When the gas-phase dissociative ionization e⁻ + Zr(NH2)3(NMe2) → Zr(NH2)3 + NMe2⁺ (rearranged) + 2 e⁻ is calculated with ωB97M-V//ωB97X-D3(BJ) (remark: not checked against measurements), the thermochemical threshold at 0 K is 9.48 eV.
We ran HSE06 on a pair made of a substitutional vanadium impurity at the Si site and a substitutional P impurity at the C site in 4H-SiC (4H polytype, charge +1, spin 1/2, on the quasi-cubic site of C and the quasi-cubic site of Si, about Cs symmetry, nucleus: Si with 4 C at 1.86 to 1.93 Å, 2.69 Å from the atom with the most spin, mean of 2 alike) (remark: the isotropic part lacks core polarization) and found that its isotropic HFCC of ²⁹Si is -28.0 MHz and its anisotropic part b of the silicon-29 hyperfine interaction (where A∥ = a + 2b) is -1.21 MHz.
When Y on Ge's site in rutile GeO2 (P42/mnm) (charge 0, spin 1/2, about Cs symmetry, nucleus: Ge with 6 O at 1.79 to 1.93 Å, 1.93 Å from the atom with the most spin) is calculated with PBEsol on HSE06 geometries (remark: the isotropic part lacks core polarization), the ⁷³Ge Fermi contact hyperfine interaction is 6.00 MHz and the b(⁷³Ge) (hyperfine tensor with A∥ = a + 2b) is 0.10 MHz.
We ran transition-state theory with Eckart tunneling on ωB97M-V//ωB97X-D3(BJ) on the protonolysis reaction AlCl2F(g) + HF(g) → AlClF2(g) + HCl(g) (remark: this method missed its lab check on rates; in ωB97M-V at 300 °C it's limited by collisions, so only an upper bound; overstated, as the saddle lies below the reactants) and found that its log10(k∞/k_coll) at 100 °C is 0.0, its log10(k∞/k_coll) at 200 °C is -0.1, its log10(k∞/k_coll) at 300 °C is -0.3 and its log10(k∞/k_coll) at 400 °C is -0.6.
We ran rev-vdW-DF2 on the band of the twist of NH2 bonded to Mo and N (mixed with the rock of NH2 bonded to Mo and N; one mode per cell) at the reacting site after the step N2H4 → NHNH2* + H* (N2H4 dissociates at a bond to H) on bare (110)-oriented Mo (in-plane cell area of 1.1 nm²) (remark: such values missed their lab check in r2SCAN+rVV10; the product may have lower forms) and found that its harmonic wavenumber is 1188 1/cm.
We ran r2SCAN on Ta on Hf's site in HfZrO4 (Pc) (net spin 1 μB at charge 0 and 2 μB at charge -1) (remark: such energies were too low in their lab check) and found that its vertical photoionization energy for electron emission from charge state -1 is 0.96 eV.
We ran LAK ΔSCF on r2SCAN geometries on a Ga atom (with a share of the trapped electrons; neighbours O at 1.85, 1.85 and 1.91 Å; nearest metal Zn at 2.72 Å; 1.6 Å from the defect) at an O vacancy (charge 0; the missing O was bonded to 1 In, 1 Ga and 1 Zn; nearest metals Ga at 1.6 Å, In at 1.6 Å, Zn at 2.0 Å, In at 3.3 Å and Zn at 3.4 Å) in amorphous indium gallium zinc oxide with an atomic ratio of In:Ga:Zn = 2:1:2 (remark: not checked against measurements; a learned potential made the glass) and found that its Ga 2p core-level binding energy shift relative to the Ga average in the defect-free film is -0.10 eV.
We ran r2SCAN molecular dynamics on the recoil ejection of H from the surface of H-covered Si(110) (one H on each first-layer Si) after incorporating 3.2 HCl units per nm² of surface (1.25 nm² slab at 0 K, H launched at 4.168 eV along the outward normal from 0.97 Å below the top atom, 1 bond to substrate Si, single run) and found that its magnetisation integrated within the H's atomic spheres at t = 1.95 fs is 0.00 μB, its magnetisation integrated within the H's atomic spheres at t = 4.18 fs is 0.00 μB, its magnetisation integrated within the H's atomic spheres at t = 7.2 fs is 0.25 μB, its magnetisation integrated within the H's atomic spheres at t = 11.71 fs is 0.34 μB, its magnetisation integrated within the H's atomic spheres at t = 19.15 fs is 0.37 μB and its magnetisation integrated within the H's atomic spheres at t = 29.19 fs is 0.38 μB.